r2SCAN+rVV10 run on ZnBa2N (No. 62) finished: ρλ along the worst axis = 47.7 ×10⁻¹⁶ Ω m²
DFT-r2SCAN run on TaMgCa2O6 (No. 14) finished: ρλ along the worst axis = 105 ×10⁻¹⁶ Ω m², spin polarisation of the current = -100 %
DFT-r2SCAN run on Mg2Au3Zn (P4/mmm) finished: ρλ along the worst axis = 12.3 ×10⁻¹⁶ Ω m²
DFT-r2SCAN run on InYGe (No. 63) finished: ρλ along the worst axis = 30.4 ×10⁻¹⁶ Ω m²